DFT results

c-In2O3, N_O center, charge +2, spin 1/2, about C1 symmetry, nucleus: In with 5 O at 2.09 to 2.21 Å and 1 N at 2.32 Å, 2.32 Å from the atom with the most spin
functional: DD-PBE0 on HSE06 geometries
remark: the isotropic part lacks core polarization
isotropic ¹¹⁵In hyperfine coupling a: -212 MHz
axial ¹¹⁵In hyperfine coupling b (A∥ = a + 2b): 13.2 MHz

zinc-blende InP (F-43m), P on In's site next to P on In's site, charge -1, spin 1/2, about C1 symmetry, nucleus: In with 4 P at 2.54 to 2.66 Å, 4.39 Å from the atom with the most spin
functional: PBEsol on HSE06 geometries
remark: this charge is never the stable one; the isotropic part lacks core polarization
isotropic ¹¹⁵In hyperfine coupling a: 413 MHz
axial ¹¹⁵In hyperfine coupling b (A∥ = a + 2b): 6.90 MHz